First-principles data

CCSD(T)//PBE0-D3(BJ) gives the gas-phase reaction [In(NHMe)3]2 → 2 In(NHMe)3 (remark: not checked against measurements) a 298 K dissociation enthalpy of 206.0 kJ/mol.
ωB97M(2)//PBE0-D3(BJ) predicts that the gas-phase reaction [ScEt3]2 → 2 ScEt3 (remark: not checked against measurements) has a 298 K dissociation enthalpy of 202.4 kJ/mol.